1. Mn3FeRu2Ni3Ga3 (Imm2): PET-OMat-S (machine-learned potential) K0 183 GPa